Simulation summary

gaseous Co(C2H4)2 (name: bis(ethylene)cobalt) was studied in ωB97M-V without VV10//ωB97X-D3(BJ) (remark: spin-contaminated), where its electric dipole moment equals 0.00 D.
Within HSE06 on r2SCAN geometries, an O atom (bonded to 1 In and 2 Ga; 2.85 Å from the defect) at an O vacancy (charge +2; the missing O was bonded to 2 In and 2 Ga; nearest metals In at 2.2 Å, Ga at 2.2 Å, Ga at 2.3 Å, In at 2.4 Å and In at 3.0 Å) in amorphous 3:2:1 indium-gallium-zinc oxide (remark: such values missed their lab check; a learned potential made the glass; includes a lasting rearrangement of the glass) is found to have a C_Q(¹⁷O) of 4.58 MHz.